We ran DFT-r2SCAN on the (101̄7) surface of KYO₂ [R3̄m, rhombohedral] and found that its γ_surf is 0.8 J/m^2. When the (0001) surface of Mg9Zn2As4Te5 [R-3m] is calculated with r2SCAN+rVV10, the γ_surf is 0.8 J/m^2. We ran DFT-r2SCAN on MgMn₆Si₆ [P6/mmm, hexagonal] and found that its net magnetization is 0.0 μB/atom. When the (001) surface of Sr₂PdHO₂ [Immm, orthorhombic] is calculated with r2SCAN+rVV10, the γ_surf is 0.9 J/m^2. When the (110) surface of Cs₄In₃AlTe₈ [Cc, monoclinic] is calculated with r2SCAN+rVV10, the γ_surf is 0.3 J/m^2. We ran DFT-HSE06 on Pr₃CBr₅ [C2/m, monoclinic] (remark: 4f levels left out) and found that its computed E_g is 2.8 eV. We ran DFT-PBEsol on the (0001) surface of Rh3Sn2B [P6/mmm] and found that its γ_surf is 1.4 J/m^2. We ran r2SCAN+rVV10 on the (130) surface of BiMg2O2(PO4) [Cmcm] (remark: about 0.5 eV more on a face of like energy) and found that its electron affinity E_ea calculated with a semilocal XC functional is 2.52 eV and its ionization energy (IE) calculated with a semilocal XC functional is 6.80 eV. When HfZr₃O₈ [P1̄, triclinic] is calculated with DFT-HSE06, the computed E_g is 5.3 eV. When Sr₄Bi₂Se [I4̄2d, tetragonal] is calculated with DFT-r2SCAN, the formation energy per atom is -1.4 eV atom⁻¹. When ZnBe₃Te₄ [R3m, rhombohedral] is calculated with r2SCAN+rVV10, the bulk elastic modulus is 58 GPa. We ran r2SCAN+rVV10 on LiBiS₂ [Fd3̄m, cubic] and found that its formation energy per atom is -0.9 eV atom⁻¹. We ran r2SCAN0 on CaMg₁₅SnSi₇O₃₂ [Cm, monoclinic] and found that its computed E_g is 6.5 eV. We ran DFT-r2SCAN on Cu₁₁Sb₃ [Amm2, orthorhombic] and found that its mass per unit volume is 9.03 g/cm3, its energy above the lowest-energy combination of other phases is 86 meV atom⁻¹, its crystal binding energy relative to isolated atoms is 3.52 eV atom⁻¹ and its total DOS at the Fermi energy is 0.21 per eV per atom. We ran DFT-r2SCAN on the (001) surface of RuSi [Pnma, orthorhombic] and found that its γ_surf is 2.2 J/m^2. When Ga(OH)₂F [P1̄, triclinic] is calculated with DFT-HSE06, the computed direct band gap is 6.03 eV.